r2SCAN predicts that trigonal BaNbO6Te (space group P-31c, no. 163) has a wavelength of the reflectance dip of 460 nm and a reflectance at the dip of 5 %.
r2SCAN predicts that cubic strontium nickel antimonide (SrNi4Sb12) (space group Im-3, no. 204) has a wavelength of the reflectance dip of 420 nm and a reflectance at the dip of 56 %.
r2SCAN gives tetragonal ScNb2Rh9 intermetallic (space group P4/mmm, no. 123) a wavelength of the reflectance dip of 500 nm and a reflectance at the dip of 57 %.
r2SCAN predicts that Ba2Au4Ga3Ge (space group P-4m2) has a wavelength of the reflectance dip of 740 nm and a reflectance at the dip of 62 %.